First-principles data

- Sb₂S₃ (space group R3̄m), 2D sheet, 2L: HSE06 hybrid DFT ionization potential 5.86 eV
- chalcopyrite MgSiN₂, (110) face, film thickness 4.9 Å: rev-vdW-DF2 ionization potential 5.26 eV
- TiSiC2 (space group P3m1), (11-20) surface, 4.9 Å film: r2SCAN meta-GGA ionization potential 4.35 eV
- Sc₂GaN₃ (space group P3̄m1), (101̄0) face, film thickness 10.9 Å: DFT (PBE) ionization potential 4.32 eV
- Na₂ClBr (space group R3̄m), (112̄0) face, film thickness 8.0 Å: r2SCAN meta-GGA ionization potential 6.40 eV
- Li2HfO3 (space group C2/m), (100) surface, 9.3 Å film: HSE06@PBE ionization potential 7.19 eV
- In₃TeSeS (space group Cm), 2D sheet, 3L: PBE+D3(BJ) (remark: doubtful) ionization potential 5.20 eV
- anatase TiO₂, (110) face, film thickness 9.3 Å: DFT (PBEsol) ionization potential 6.74 eV [expt.: TiO2 (anatase, I41/amd): ionisation energy = 7.3 eV (valence band maximum relative to vacuum)]
- AlBAs₂ (space group R3m), (112̄0) face, film thickness 16.7 Å: r2SCAN meta-GGA ionization potential 4.88 eV
- InGaAs2 (space group P3m1), (11-20) surface, 4.2 Å film: PBE+D3(BJ) ionization potential 5.29 eV
- Ga₃AlP₃As (space group R3m), (112̄0) face, film thickness 7.8 Å: DFT (PBE) ionization potential 5.26 eV
- wurtzite GaN (space group P6₃mc), (101̄0) face, film thickness 5.6 Å: HSE06@PBE ionization potential 6.57 eV [expt.: GaN (P63mc): ionisation energy = 7.5 eV (p-type; sum of electron affinity and band gap)]